DFT results

When the etch step (*O)SiF3 + NH3(g) → *OH + SiF3(NH2)(g) (NH3 breaking the last Si-O back bond; once the site has reacted with 1 HF) on geminal-silanol-terminated α-quartz SiO2(0001) (9.7 OH nm⁻²) (1.44 nm² supercell) is calculated with transition-state theory on HSE06-D3(BJ)//r2SCAN+rVV10 with a CCSD(T) cluster correction (remark: r2SCAN+rVV10 missed its lab check on barriers; a higher saddle may lie on the way; the products lie above the transition state), the log10 of the reaction rate per free site in s⁻¹ from the gas phase at 1 Torr and 250 °C is -5.4, the log10 of the reaction rate per free site in s⁻¹ from the gas phase at 1 Torr and 600 °C is -2.3, the log10(k/s⁻¹) for barrier crossing from the adsorbed state at 25 °C is -12.5, the log10(k/s⁻¹) for barrier crossing from the adsorbed state at 250 °C is -1.9 and the log10(k/s⁻¹) for barrier crossing from the adsorbed state at 600 °C is 3.6.

We ran transition-state theory on HSE06-D3(BJ)//r2SCAN+rVV10 with a CCSD(T) cluster correction on the reaction SiH3CH3(g) → SiH2CH3* + H* (dissociative adsorption) at the two atoms of one dimer (bare Si and bare Si) on H/Si(001)-(2×1), H-covered everywhere but the reaction site (surface cell area 2.36 nm²) (remark: r2SCAN+rVV10 missed its lab check on barriers) and found that its log10 of the reaction rate per free site in s⁻¹ from the gas at 1 Torr and 400 °C is 1.7, its log10 of the reaction rate per free site in s⁻¹ from the gas at 1 Torr and 600 °C is 1.7, its log10 of the reaction rate per free site in s⁻¹ from the gas at 1 Torr and 800 °C is 1.8, its log10 of the reaction rate per free site in s⁻¹ from the gas at 1 Torr and 1000 °C is 1.8, its log10(k/s⁻¹) from the adsorbed state at 400 °C is 9.6 and its log10(k/s⁻¹) from the adsorbed state at 600 °C is 10.1.

When the reaction Si2H6(g) → Si2H5* + H* (dissociative adsorption) at the two atoms of one dimer (bare Si and bare Si) on clean Si(001)-(2×1) with one Ge substituted at the closest like top-layer site that is not bonded to the reaction site (surface cell area 2.36 nm²) is calculated with transition-state theory on HSE06-D3(BJ)//r2SCAN+rVV10 (remark: r2SCAN+rVV10 missed its lab check on barriers), the log10 of the reaction rate per free site in s⁻¹ from the gas at 1 Torr and 600 °C is 4.2, the log10 of the reaction rate per free site in s⁻¹ from the gas at 1 Torr and 800 °C is 3.7, the log10 of the reaction rate per free site in s⁻¹ from the gas at 1 Torr and 1000 °C is 3.4, the log10(k/s⁻¹) from the adsorbed state at 400 °C is 9.9, the log10(k/s⁻¹) from the adsorbed state at 600 °C is 10.2 and the log10(k/s⁻¹) from the adsorbed state at 800 °C is 10.5.